Computed values

Within r²SCAN, CuS (F-43m, no. 216) is found to have a Cu 3d electron count per atom (filled states) of 9.5, a mean energy of the filled copper 3d states measured from the Fermi level of -2.76 eV, a S 3p electron count per atom (filled states) of 4.8 and a mean energy of the filled sulfur 3p states measured from the Fermi level of -3.55 eV.

RhIr5B4 (C2/m) was studied in r²SCAN, where its Rh 4d electron count per atom (filled states) equals 8.1, its mean energy of the filled rhodium 4d states measured from the Fermi level equals -3.81 eV, its Ir 5d electron count per atom (filled states) equals 7.8, its mean energy of the filled iridium 5d states measured from the Fermi level equals -4.02 eV, its B 2p electron count per atom (filled states) equals 2.4 and its mean energy of the filled boron 2p states measured from the Fermi level equals -5.43 eV.

Within r²SCAN, Zr3CoAu (C2/m, no. 12) is found to have a Zr 4d electron count per atom (filled states) of 3.1, a mean energy of the filled zirconium 4d states measured from the Fermi level of -1.84 eV, a Co 3d electron count per atom (filled states) of 7.9, a mean energy of the filled cobalt 3d states measured from the Fermi level of -2.13 eV, an Au 5d electron count per atom (filled states) of 9.5 and a mean energy of the filled gold 5d states measured from the Fermi level of -5.25 eV.

CaNiSn2 (P21/m) was studied in r²SCAN, where its Ni 3d electron count per atom (filled states) equals 9.0, its mean energy of the filled nickel 3d states measured from the Fermi level equals -1.86 eV, its Sn 5s electron count per atom (filled states) equals 1.5, its mean energy of the filled tin 5s states measured from the Fermi level equals -7.63 eV, its Sn 5p electron count per atom (filled states) equals 3.2 and its mean energy of the filled tin 5p states measured from the Fermi level equals -2.84 eV.

Ti4C3N (Pm-3m, no. 221) was studied in r²SCAN, where its Ti 3d electron count per atom (filled states) equals 2.6, its mean energy of the filled titanium 3d states measured from the Fermi level equals -3.66 eV, its C 2p electron count per atom (filled states) equals 3.3, its mean energy of the filled carbon 2p states measured from the Fermi level equals -3.51 eV, its N 2p electron count per atom (filled states) equals 4.2 and its mean energy of the filled nitrogen 2p states measured from the Fermi level equals -4.92 eV.

Ho3Co4Ge13 (Pm-3n, no. 223) was studied in r²SCAN, where its Ho 5d electron count per atom (filled states) equals 2.3, its mean energy of the filled holmium 5d states measured from the Fermi level equals -3.76 eV, its Co 3d electron count per atom (filled states) equals 8.0, its mean energy of the filled cobalt 3d states measured from the Fermi level equals -2.16 eV, its Ge 4s electron count per atom (filled states) equals 1.5 and its mean energy of the filled germanium 4s states measured from the Fermi level equals -8.51 eV.

Hf(O2)(SO4) (Pnma, no. 62) was studied in r²SCAN, where its Hf 5d electron count per atom (filled states) equals 1.6, its mean energy of the filled hafnium 5d states measured from the valence band edge equals -5.51 eV, its S 3p electron count per atom (filled states) equals 1.2, its mean energy of the filled sulfur 3p states measured from the valence band edge equals -8.01 eV, its O 2p electron count per atom (filled states) equals 4.7 and its mean energy of the filled oxygen 2p states measured from the valence band edge equals -4.41 eV.

C18H14FNO3S (P-1) was studied in r2SCAN+rVV10, where its C 2p electron count per atom (filled states) equals 2.8, its mean energy of the filled carbon 2p states measured from the valence band edge equals -4.76 eV, its H 1s electron count per atom (filled states) equals 0.7, its mean energy of the filled hydrogen 1s states measured from the valence band edge equals -5.86 eV, its O 2p electron count per atom (filled states) equals 4.6 and its mean energy of the filled oxygen 2p states measured from the valence band edge equals -4.10 eV.

Within r²SCAN, Pd6Ge2As (P-62m) is found to have a Pd 4d electron count per atom (filled states) of 9.3, a mean energy of the filled palladium 4d states measured from the Fermi level of -3.66 eV, a Ge 4s electron count per atom (filled states) of 1.4, a mean energy of the filled germanium 4s states measured from the Fermi level of -9.62 eV, a Ge 4p electron count per atom (filled states) of 2.7 and a mean energy of the filled germanium 4p states measured from the Fermi level of -4.44 eV.

Within r2SCAN+U, Ni2Fe3W(PO4)6 (R3, no. 146) is found to have a Ni 3d electron count per atom (filled states) of 8.2, a mean energy of the filled nickel 3d states measured from the valence band edge of -3.82 eV, a Fe 3d electron count per atom (filled states) of 5.6, a mean energy of the filled iron 3d states measured from the valence band edge of -6.46 eV, a W 5d electron count per atom (filled states) of 3.3 and a mean energy of the filled tungsten 5d states measured from the valence band edge of -5.16 eV.

LaYC4 (C2/m, no. 12) was studied in r²SCAN, where its La 5d electron count per atom (filled states) equals 1.8, its mean energy of the filled lanthanum 5d states measured from the Fermi level equals -3.87 eV, its La 4f electron count per atom (filled states) equals 0.2, its mean energy of the filled lanthanum 4f states measured from the Fermi level equals -2.77 eV, its Y 4d electron count per atom (filled states) equals 1.7 and its mean energy of the filled yttrium 4d states measured from the Fermi level equals -3.99 eV.

Na2I3Br6 (C2/c) was studied in r2SCAN+rVV10, where its I 5p electron count per atom (filled states) equals 4.7, its mean energy of the filled iodine 5p states measured from the Fermi level equals -2.25 eV, its Br 4p electron count per atom (filled states) equals 5.4 and its mean energy of the filled bromine 4p states measured from the Fermi level equals -2.19 eV.